Ti2CSb [R-3m], (11-20) surface, 4.8 Å film by GGA-PBEsol -> near-Fermi-level density of states (DOS, window half-width ≈ 0.2 eV) 0.905 states/eV per atom
Al2Ga3NP4 [C2] by MACE-MPA-0+D3(BJ) (machine-learned potential) -> polycrystalline P-wave velocity 6.559 km/s, isotropic aggregate VS 3.499 km/s, θD from the mean sound velocity 445.2 K
monoclinic CaNb2O8Ta [Cm, monoclinic] by r²SCAN -> volume per atom 14 Å^3/atom
monoclinic Cd2Hg2MgTe5 [Cm, monoclinic], gold-on-mercury substitution (Au_Hg) (site 1 of 2), 1 of 6 replaced by r2SCAN+D3(BJ)-ATM -> calculated largest gap near EF 0.702 eV, calculated energy gap between occupied and unoccupied states 0.000 eV
(11-20) rhombohedral Ba2NiZn surface [R3m, rhombohedral], film thickness 8.7 Å by r2SCAN+rVV10 -> E_vac − EF 2.5 eV
(10-10) hexagonal Co2Sc surface [P63/mmc, hexagonal], film thickness 4.1 Å by GGA-PBEsol -> spin polarisation in the vicinity of the Fermi level -56.88 %, maximum atom-resolved spin moment 1.372 Bohr magnetons
trigonal AsMo [P3m1, trigonal], phosphorus-on-arsenic substitution (P_As), 1 of 18 replaced by optPBE-vdW -> near-Fermi-level density of states (DOS, window half-width ≈ 0.4 eV) 0.485 states/eV per atom
rhombohedral BaBi2O4 [R-3m, rhombohedral], 2D form, 1-layer slab by HSE06+BSE -> binding energy Eb of the lowest-energy direct exciton 1.272 eV, excitation energy of the lowest-lying bright excitonic state 2.826 eV
trigonal In2LaYZn2 [P-3m1, trigonal] by r²SCAN -> near-Fermi-level density of states (DOS, window half-width ≈ 0.2 eV) 0.521 states/eV per atom
trigonal Ba4Ir2O9 [P-3m1, trigonal], bromine-on-oxygen substitution (Br_O) (5-fold site), 1 of 18 replaced by r²SCAN -> substitution energy E_sub 1.1 eV
orthorhombic AgCa2Cu3Sn4 [C222, orthorhombic] by r²SCAN -> near-Fermi-level density of states (DOS, window half-width ≈ 0.4 eV) 0.366 states/eV per atom
monoclinic SbSe2 [C2/m, monoclinic] by LDA -> electron band mass 0.20 m0
monoclinic La2MgY [C2/m, monoclinic] by MACE-MPA-0 (machine-learned potential) -> min. optical phonon freq. at Γ (imag. as negative) 58.17 cm-1
NiAs-type AlAs, cadmium-on-aluminum substitution (Cd_Al), 1 of 24 replaced by r2SCAN+rVV10 -> substitution energy E_sub 1.2 eV
InO4V-V, tantalum-on-vanadium substitution (Ta_V), 1 of 4 replaced by r2SCAN+D3(BJ)-ATM -> calculated largest gap near EF 2.288 eV, calculated energy gap between occupied and unoccupied states 2.288 eV
orthorhombic BiIn2Pd8 [Cmmm, orthorhombic], zinc-on-indium substitution (Zn_In), 1 of 6 replaced by BEEF-vdW (remark: doubtful: it includes the strain energy of another functional's geometry) -> substitution energy E_sub 0.6 eV
trigonal BiIn4Sb3Sn4 [P3m1, trigonal] by GGA-PBEsol -> volume per atom 28 Å^3/atom
(001) orthorhombic BrCs2Hg surface [Cmcm, orthorhombic], film thickness 7.7 Å by r²SCAN (remark: doubtful) -> near-Fermi-level density of states (DOS, window half-width ≈ 0.2 eV) 0.362 states/eV per atom
rhombohedral CuS2 [R-3m, rhombohedral], neutral sulfur-on-copper antisite (S_Cu), Cu-rich environment, 24 atoms per supercell by LDA (remark: doubtful: it includes the strain energy of another functional's geometry) -> E_form 2.2 eV
orthorhombic BiSb5Te8 [Immm, orthorhombic] by MACE-MPA-0 (machine-learned potential) -> compression modulus 31 GPa
monoclinic Ge2Ni2PdPtSi2 [Pm, monoclinic] by LAK -> near-Fermi-level density of states (DOS, window half-width ≈ 0.4 eV) 0.306 states/eV per atom
rhombohedral Co2Ni3Pt2 [R-3m, rhombohedral], iron-on-nickel substitution (Fe_Ni) (next to 6 Co and 6 Ni), 16.7% Fe doping by r2SCAN+rVV10 -> near-Fermi-level density of states (DOS, window half-width ≈ 0.4 eV) 0.956 states/eV per atom, spin polarisation in the vicinity of the Fermi level -67.62 %, total spin magnetic moment of the cell 15.68 Bohr magnetons, maximum atom-resolved spin moment 2.984 Bohr magnetons
MgAgZn2Se4 [I-42m], Au substituting for Zn, 1 in 8 by r²SCAN -> near-Fermi-level density of states (DOS, window half-width ≈ 0.4 eV) 0.521 states/eV per atom
monoclinic P6Sc5Zr [C2/m, monoclinic] by PET-OMat-S (machine-learned potential) -> volume per atom 19 Å^3/atom